Computed values

At the r²SCAN level, Ca2CdSbBr3 (P4/mmm) (remark: doubtful: the cell and its end members may not have kept one structure) shows an energy of mixing ΔE_mix (reference states: Ca3SbBr3 and Cd3SbBr3, both in space group Pm-3m) of -15.17 meV/atom.